First-principles data

## NH$_{2}$/NH-terminated amorphous Si$_{3}$N$_{4}$ (4.3 NH$_{2}$/nm², 4.3 NH/nm²), MoCl5 adsorbed on a full inhibitor layer of CF3C2H4SH (bound by CF3C2H4SH + NH2* → C3H4SF3* + NH3; 3.4 per nm²), 1.16 nm² surface unit cell, gas-phase pressure of 10 Pa
transition-state theory on rev-vdW-DF2//r2SCAN+rVV10 results
remark: not checked against measurements; one patch of a glass that a learned potential made; the slab has a lower form; with estimated vibrations
log10 of the equilibrium fractional coverage by the intact molecule, ignoring reactions (400 °C): -9.7

## aqueous half-reaction [Au(C2O4)(H2O)2]⁺ + 2 e⁻ ⇌ [Au(C2O4)(H2O)]⁻ + H2O, ligand, in any protonation state: oxalate
PBE0-D3(BJ)/SMD//B3LYP-D4 with no outer waters and a literature proton hydration energy results
remark: the same calculation in ωB97M-V/SMD missed its lab check; the method's mean absolute error on like measurements is 0.38 V
standard reduction potential vs SHE: 1.33 V

## Si$_{28}$B$_{6}$P$_{4}$O$_{75}$ glass (a borophosphosilicate with Si, B and P in the atomic proportions 14:3:2), reaction Si-O + NH3 → Si-NH2 + H-O of one molecule with one Si-O bond, at a typical Si–O–Si linkage of 139°, breaking bond 1.61 Å, target Si bonded to 4 O, leaving O to 2 Si
r2SCAN+rVV10 results
remark: the glass is a bond-switching model; a higher saddle may lie on the way
zero-point correction to the transition-state energy (relative to the free gas and the empty glass): -0.01 eV

## 4H-SiC(0001), with one H on each top Si atom, after adsorbing 4.1 HF per nm², reaction HF(g) → HF(surface, split or whole), 0.98 nm² supercell
HSE06//r2SCAN+rVV10 results
remark: r2SCAN+rVV10 missed its lab check on metals; a rebuilt layer, which a real surface needn't reach; on the hexagonally stacked one of this polytype's two terraces
mean reaction energy (from zero up to this coverage): -0.87 eV
mean reaction energy (from 3.1 per nm² up to this coverage): -0.96 eV

## non-crystalline HfO$_{2}$ carrying 6.7 OH per nm² of surface, N atom (bonded to 2 C and Zr; one of 2 alike) of intact adsorbed ZrCp(NMe2)3, adsorbed at an areal density of 0.84/nm²
PBEsol ΔSCF on r2SCAN+rVV10 geometries results
remark: its lab check passed, but had no case like this; one small patch, and a learned potential made the glass; a bond of the surface opens
core-level N 1s binding energy (from the vacuum level of the adsorbate-free surface, calibrated to one measured line): 402.15 eV

## reaction Ru(acac)2(CO)2(g) + 6 HCOOH(g) → Ru(s) + 18 CO(g) + 13 H2(g), acac: acetylacetonate
r2SCAN+rVV10//rev-vdW-DF2 results
remark: this method missed its lab check, putting depositions too far uphill
electronic reaction energy: 25.55 eV
reaction free energy with each gas at 1 bar (200 °C): 5.80 eV
reaction free energy with each gas at 1 bar (300 °C): 2.45 eV
reaction free energy with each gas at 1 bar (400 °C): -0.91 eV

## polar Pca2₁ HfO$_{2}$ containing Ca on 6.25% of cation sites together with compensating O-site vacancies on 3.12% of O sites, zero stress, single Hf$_{30}$Ca$_{2}$O$_{62}$ SQS cell, homogeneous polarization switching with polar and spacer layers interchanged
DFT-LDA results
remark: not checked against measurements
energy of the reversed state relative to the start, with the dopants left in place: 48.1 meV per formula unit
spontaneous polarization (half the charge switched along c): 49.3 μC/cm²

## aqueous cleavage of the B-N bond of B(OH)2-NHB(NH2)2 (a cluster model of boron nitride) by OH⁻, extra explicit waters: 3, etchant: 1 M, mechanism: associative
ωB97M-V/SMD//B3LYP-D4 results
remark: this method missed its lab check
Gibbs energy barrier at 25 °C (largest rise from the reactants or any minimum reached first): 62.3 kJ/mol
log10 of the Eyring rate per bond in s⁻¹ (25 °C, 1 mol/L of etchant): 1.9
log10 of the second-order Eyring rate constant per bond in L mol⁻¹ s⁻¹ (25 °C, dilute limit): 1.9

## amorphous oxide of In and Ga in the atomic ratio 3:1, O atom (bonded to 4 In at 2.12 to 2.28 Å), defect-free, melt-quenched sample 3
r2SCAN meta-GGA results
remark: such values missed their lab check; a learned potential made the glass
quadrupole coupling C_Q of ¹⁷O: -1.97 MHz
field-gradient asymmetry η: 0.81

## a single Ta adatom at a close-packed step of W(110)
transition-state theory on r2SCAN+rVV10 results
remark: this method missed its lab check on barriers; the slab's magnetism may be an artefact
rate per path of descending the step by a hop (25 °C): 1.2e-24 s⁻¹
rate per path of descending the step by a hop (100 °C): 2.5e-17 s⁻¹
rate per path of descending the step by a hop (250 °C): 5.3e-09 s⁻¹
rate per path of descending the step by a hop (400 °C): 0.00022 s⁻¹

## α-alumina (space group R$\bar{3}$c, rhombohedral), Al-site Rh (Rh$_{Al}$), overall spin moment 2 μB when the defect charge is -2, 1 μB when it is -3
DD-r2SCAN results
remark: one charge is never the lowest (negative U); a lower electronic state was found; one vibration describes it poorly; such values missed their lab check
Huang Rhys factor (charge -2, from the geometry of charge -3): 77
effective phonon energy (charge -2, along the -2/-3 configuration coordinate): 35 meV
Huang Rhys factor (charge -3, from the geometry of charge -2): 41
effective phonon energy (charge -3, along the -2/-3 configuration coordinate): 47 meV
emission width at 0 K (hole capture at charge -3): 0.60 eV

## gaseous SF4Br, name: bromotetrafluorosulfur
ωB97M-V//ωB97X-D3(BJ) results
remark: not checked against measurements
anion vertical detachment energy: 4.36 eV